TiN (Fm-3m), ordered alloy formed by replacing 1 out of every 8 N atoms with F, neutral Ti8N7F cell of symmetry Fm-3m by r²SCAN (remark: good to about 1 Å³) → volume change per F atom (from the pure host) 4.2 Å³